Simulation summary

## amorphous In-Zn oxide (In:Zn = 2:1), O atom (neighbours Zn at 2.05 Å (which has 4 O), In at 2.05 Å (5 O), Zn at 2.07 Å (4 O), In at 2.28 Å (5 O); 2.5 Å from the defect) at an O vacancy (charge +2; the missing O was bonded to 1 In and 3 Zn; nearest metals Zn at 2.0 Å, Zn at 2.0 Å, Zn at 2.3 Å, In at 2.7 Å and In at 3.3 Å), 1 eV broadening, energy scale calibrated to ZnO's measured peak
r²SCAN with half a core hole results
remark: such values missed their lab check; a learned potential made the glass
onset of the O K-edge absorption (where the cross-section reaches 0.25 Mb): 531.05 eV
centroid of the O K-edge absorption (over 528 to 548 eV): 538.31 eV
peak energy of the O K-edge absorption (1st of 4 peaks): 533.7 eV
peak energy of the O K-edge absorption (2nd of 4 peaks): 535.7 eV
peak energy of the O K-edge absorption (3rd of 4 peaks): 537.1 eV
peak energy of the O K-edge absorption (4th of 4 peaks): 544.0 eV

## amorphous oxide of Ga and Zn in the atomic ratio 2:1, O atom (neighbours Ga at 1.84 Å (which has 4 O), Ga at 1.85 Å (4 O), Ga at 2.00 Å (5 O)), non-defective cell, melt-quench realization 8, spectrum broadened by 1 eV, photon energies calibrated using the experimental ZnO peak
LAK with a full core hole on r²SCAN geometries results
remark: such values missed their lab check; a learned potential made the glass
onset of the O K-edge absorption (where the cross-section reaches 0.25 Mb): 532.84 eV
centroid of the O K-edge absorption (over 528 to 548 eV): 538.88 eV
peak energy of the O K-edge absorption (1st of 3 peaks): 534.9 eV
peak energy of the O K-edge absorption (2nd of 3 peaks): 538.5 eV
peak energy of the O K-edge absorption (3rd of 3 peaks): 547.0 eV

## amorphous oxide of In and Ga in the atomic ratio 1:5, O atom (neighbours Ga at 1.89 Å (which has 4 O), Ga at 1.90 Å (4 O), Ga at 2.02 Å (4 O); 1.98 Å from the defect) at an O vacancy (charge 0; the missing O was bonded to 3 Ga; nearest metals Ga at 1.5 Å, Ga at 1.7 Å, Ga at 1.9 Å, Ga at 3.6 Å and Ga at 3.6 Å), broadened by 1 eV, energy scale aligned to the experimental peak of ZnO
r²SCAN with half a core hole results
remark: such values missed their lab check; a learned potential made the glass
onset of the O K-edge absorption (where the cross-section reaches 0.25 Mb): 531.60 eV
centroid of the O K-edge absorption (over 528 to 548 eV): 539.16 eV
peak energy of the O K-edge absorption (1st of 5 peaks): 532.9 eV
peak energy of the O K-edge absorption (2nd of 5 peaks): 534.5 eV
peak energy of the O K-edge absorption (3rd of 5 peaks): 537.8 eV
peak energy of the O K-edge absorption (4th of 5 peaks): 540.0 eV

## amorphous oxide of In and Zn in the atomic ratio 1:3, O atom (of a hydroxyl; neighbours Zn at 1.91 Å (which has 4 O), In at 2.16 Å (5 O), In at 2.17 Å (6 O); H at 1.073 Å; 1.07 Å from the defect) at interstitial H (charge +1; as a hydroxyl; nearest metals Zn at 2.4 Å, Zn at 2.5 Å, In at 2.6 Å, In at 2.7 Å and In at 2.7 Å), broadened by 1 eV, energy scale aligned to the experimental peak of ZnO
LAK with a full core hole on r²SCAN geometries results
remark: such values missed their lab check; a learned potential made the glass
onset of the O K-edge absorption (where the cross-section reaches 0.25 Mb): 533.10 eV
centroid of the O K-edge absorption (over 528 to 548 eV): 539.91 eV
peak energy of the O K-edge absorption (1st of 2 peaks): 535.4 eV
peak energy of the O K-edge absorption (2nd of 2 peaks): 540.8 eV

## amorphous oxide of Ga and Zn in the atomic ratio 1:1, O atom (neighbours Ga at 1.85 Å (which has 4 O), Ga at 1.91 Å (4 O), Zn at 2.11 Å (4 O); 1.55 Å from the defect) at an O vacancy (charge +2; the missing O was bonded to 2 Ga and 2 Zn; nearest metals Ga at 1.8 Å, Ga at 2.0 Å, Zn at 2.1 Å, Zn at 2.6 Å and Zn at 3.4 Å), broadened by 1 eV, energy scale aligned to the experimental peak of ZnO
LAK with a full core hole on r²SCAN geometries results
remark: such values missed their lab check; a learned potential made the glass
onset of the O K-edge absorption (where the cross-section reaches 0.25 Mb): 532.35 eV
centroid of the O K-edge absorption (over 528 to 548 eV): 538.29 eV
peak energy of the O K-edge absorption (1st of 2 peaks): 534.0 eV
peak energy of the O K-edge absorption (2nd of 2 peaks): 542.0 eV

## a-InGaZnO (In:Ga:Zn = 1:4:1), O atom (neighbours Ga at 1.91 Å (which has 4 O), In at 2.15 Å (6 O), In at 2.18 Å (6 O), In at 2.41 Å (6 O)), non-defective cell, melt-quench realization 4, spectrum broadened by 1 eV, photon energies calibrated using the experimental ZnO peak
LAK with a full core hole on r²SCAN geometries results
remark: such values missed their lab check; a learned potential made the glass
onset of the O K-edge absorption (where the cross-section reaches 0.25 Mb): 532.25 eV
centroid of the O K-edge absorption (over 528 to 548 eV): 538.33 eV
peak energy of the O K-edge absorption (1st of 2 peaks): 533.7 eV
peak energy of the O K-edge absorption (2nd of 2 peaks): 538.5 eV

## low-density a-InGaZnO₄ (ρ = 5.53 g/cm³), O atom (of a hydroxyl; neighbours In at 2.06 Å (which has 5 O), In at 2.10 Å (6 O); H at 0.988 Å; 0.99 Å from the defect) at interstitial H (charge +1; as a hydroxyl; nearest metals In at 2.6 Å, In at 2.6 Å, Ga at 2.8 Å, Zn at 3.1 Å and In at 3.1 Å), broadened by 1 eV, energy scale aligned to the experimental peak of ZnO
LAK with a full core hole on r²SCAN geometries results
remark: such values missed their lab check; a learned potential made the glass; includes a lasting rearrangement of the glass
onset of the O K-edge absorption (where the cross-section reaches 0.25 Mb): 533.01 eV
centroid of the O K-edge absorption (over 528 to 548 eV): 539.41 eV
peak energy of the O K-edge absorption (1st of 5 peaks): 535.2 eV
peak energy of the O K-edge absorption (2nd of 5 peaks): 537.3 eV
peak energy of the O K-edge absorption (3rd of 5 peaks): 539.3 eV
peak energy of the O K-edge absorption (4th of 5 peaks): 543.6 eV

## amorphous Ga-Zn oxide (Ga:Zn = 1:2), O atom (neighbours Ga at 1.84 Å (which has 4 O), Zn at 1.92 Å (4 O), Zn at 1.92 Å (4 O)), defect-free, quenched sample 6, 1 eV broadening, energy scale calibrated to ZnO's measured peak
r²SCAN with a full core hole results
remark: such values missed their lab check; a learned potential made the glass
onset of the O K-edge absorption (where the cross-section reaches 0.25 Mb): 532.09 eV
centroid of the O K-edge absorption (over 528 to 548 eV): 538.63 eV
peak energy of the O K-edge absorption (1st of 2 peaks): 534.5 eV
peak energy of the O K-edge absorption (2nd of 2 peaks): 538.6 eV

## am-Ga₂O₃, O atom (neighbours Ga at 1.79 Å (which has 4 O), Ga at 1.88 Å (5 O), Ga at 1.99 Å (5 O); 1.44 Å from the defect) at an O vacancy (charge +2; the missing O was bonded to 3 Ga; nearest metals Ga at 1.6 Å, Ga at 2.1 Å, Ga at 2.2 Å, Ga at 3.1 Å and Ga at 3.3 Å), broadened by 1 eV, energy scale aligned to the experimental peak of ZnO
LAK with a full core hole on r²SCAN geometries results
remark: such values missed their lab check; a learned potential made the glass; includes a lasting rearrangement of the glass
onset of the O K-edge absorption (where the cross-section reaches 0.25 Mb): 532.98 eV
centroid of the O K-edge absorption (over 528 to 548 eV): 538.89 eV
peak energy of the O K-edge absorption (1st of 3 peaks): 534.9 eV
peak energy of the O K-edge absorption (2nd of 3 peaks): 541.4 eV
peak energy of the O K-edge absorption (3rd of 3 peaks): 545.9 eV

## a-InGaZnO (In:Ga:Zn = 3:2:1), mean spectrum of 8 random O atoms, non-defective cell, melt-quench realization 3, spectrum broadened by 1 eV, photon energies calibrated using the experimental ZnO peak
r²SCAN with a full core hole results
remark: such values missed their lab check; a learned potential made the glass
onset of the O K-edge absorption (where the cross-section reaches 0.25 Mb): 532.02 eV
centroid of the O K-edge absorption (over 528 to 548 eV): 538.55 eV
peak energy of the O K-edge absorption (the only peak): 534.0 eV

## amorphous oxide of In and Zn in the atomic ratio 1:5, O atom (neighbours Zn at 1.89 Å (which has 4 O), Zn at 1.97 Å (4 O), Zn at 1.98 Å (4 O), Zn at 2.05 Å (4 O)), non-defective cell, melt-quench realization 5, spectrum broadened by 1 eV, photon energies calibrated using the experimental ZnO peak
LAK with a full core hole on r²SCAN geometries results
remark: such values missed their lab check; a learned potential made the glass
onset of the O K-edge absorption (where the cross-section reaches 0.25 Mb): 532.14 eV
centroid of the O K-edge absorption (over 528 to 548 eV): 538.50 eV
peak energy of the O K-edge absorption (1st of 2 peaks): 534.6 eV
peak energy of the O K-edge absorption (2nd of 2 peaks): 542.3 eV

## a-InGaZnO (In:Ga:Zn = 1:3:6), O atom (neighbours Zn at 1.94 Å (which has 3 O), Ga at 1.94 Å (4 O), Ga at 1.97 Å (4 O), Zn at 2.37 Å (4 O); 2.0 Å from the defect) at an O vacancy (charge +2; the missing O was bonded to 2 Ga and 1 Zn; nearest metals Ga at 1.6 Å, Ga at 2.0 Å, Zn at 2.4 Å, Ga at 3.3 Å and Zn at 3.3 Å), broadened by 1 eV, energy scale aligned to the experimental peak of ZnO
r²SCAN with half a core hole results
remark: such values missed their lab check; a learned potential made the glass; includes a lasting rearrangement of the glass
onset of the O K-edge absorption (where the cross-section reaches 0.25 Mb): 532.34 eV
centroid of the O K-edge absorption (over 528 to 548 eV): 538.49 eV
peak energy of the O K-edge absorption (1st of 2 peaks): 534.2 eV
peak energy of the O K-edge absorption (2nd of 2 peaks): 536.9 eV

## a-InGaZnO (In:Ga:Zn = 2:1:2), O atom (of a hydroxyl; neighbours In at 2.10 Å (which has 5 O), In at 2.20 Å (6 O); H at 1.008 Å; 1.01 Å from the defect) at interstitial H (charge +1; as a hydroxyl; nearest metals Zn at 2.5 Å, In at 2.6 Å, In at 2.7 Å, Zn at 2.9 Å and In at 3.1 Å), broadened by 1 eV, energy scale aligned to the experimental peak of ZnO
r²SCAN with half a core hole results
remark: such values missed their lab check; a learned potential made the glass
onset of the O K-edge absorption (where the cross-section reaches 0.25 Mb): 532.49 eV
centroid of the O K-edge absorption (over 528 to 548 eV): 539.88 eV
peak energy of the O K-edge absorption (1st of 4 peaks): 533.7 eV
peak energy of the O K-edge absorption (2nd of 4 peaks): 538.1 eV
peak energy of the O K-edge absorption (3rd of 4 peaks): 540.5 eV
peak energy of the O K-edge absorption (4th of 4 peaks): 543.7 eV

## amorphous oxide of In and Zn in the atomic ratio 5:1, O atom (neighbours Zn at 1.89 Å (which has 4 O), In at 2.13 Å (6 O), In at 2.19 Å (6 O), In at 2.23 Å (5 O)), non-defective cell, melt-quench realization 5, spectrum broadened by 1 eV, photon energies calibrated using the experimental ZnO peak
LAK with a full core hole on r²SCAN geometries results
remark: such values missed their lab check; a learned potential made the glass
onset of the O K-edge absorption (where the cross-section reaches 0.25 Mb): 531.79 eV
centroid of the O K-edge absorption (over 528 to 548 eV): 538.66 eV
peak energy of the O K-edge absorption (1st of 2 peaks): 534.2 eV
peak energy of the O K-edge absorption (2nd of 2 peaks): 539.0 eV

## amorphous oxide of In and Zn in the atomic ratio 1:2, O atom (neighbours Zn at 1.93 Å (which has 4 O), Zn at 1.96 Å (4 O), In at 2.22 Å (6 O), In at 2.32 Å (5 O)), non-defective cell, melt-quench realization 1, spectrum broadened by 1 eV, photon energies calibrated using the experimental ZnO peak
r²SCAN with a full core hole results
remark: such values missed their lab check; a learned potential made the glass
onset of the O K-edge absorption (where the cross-section reaches 0.25 Mb): 531.79 eV
centroid of the O K-edge absorption (over 528 to 548 eV): 538.49 eV
peak energy of the O K-edge absorption (1st of 4 peaks): 533.4 eV
peak energy of the O K-edge absorption (2nd of 4 peaks): 536.5 eV
peak energy of the O K-edge absorption (3rd of 4 peaks): 539.5 eV
peak energy of the O K-edge absorption (4th of 4 peaks): 546.7 eV

## amorphous oxide of In and Ga in the atomic ratio 2:1, O atom (neighbours Ga at 2.00 Å (which has 5 O), In at 2.03 Å (5 O), In at 2.22 Å (6 O); 2.71 Å from the defect) at an O vacancy (charge 0; the missing O was bonded to 2 In and 1 Ga; nearest metals In at 1.7 Å, Ga at 1.9 Å, In at 2.4 Å, In at 3.4 Å and In at 3.4 Å), broadened by 1 eV, energy scale aligned to the experimental peak of ZnO
r²SCAN with a full core hole results
remark: such values missed their lab check; a learned potential made the glass; it may ionize in a larger cell
onset of the O K-edge absorption (where the cross-section reaches 0.25 Mb): 530.94 eV
centroid of the O K-edge absorption (over 528 to 548 eV): 538.19 eV
peak energy of the O K-edge absorption (1st of 3 peaks): 533.3 eV
peak energy of the O K-edge absorption (2nd of 3 peaks): 537.7 eV
peak energy of the O K-edge absorption (3rd of 3 peaks): 545.3 eV

## a-InGaZnO (In:Ga:Zn = 2:1:3), O atom (neighbours Zn at 1.88 Å (which has 4 O), Zn at 1.91 Å (4 O), Zn at 1.93 Å (4 O); 2.98 Å from the defect) at an O vacancy (charge 0; the missing O was bonded to 2 In, 1 Ga and 1 Zn; nearest metals In at 2.3 Å, In at 2.4 Å, Zn at 2.5 Å, Ga at 3.0 Å and Zn at 3.2 Å), broadened by 1 eV, energy scale aligned to the experimental peak of ZnO
r²SCAN with half a core hole results
remark: such values missed their lab check; a learned potential made the glass
onset of the O K-edge absorption (where the cross-section reaches 0.25 Mb): 531.51 eV
centroid of the O K-edge absorption (over 528 to 548 eV): 538.72 eV
peak energy of the O K-edge absorption (1st of 2 peaks): 535.4 eV
peak energy of the O K-edge absorption (2nd of 2 peaks): 542.6 eV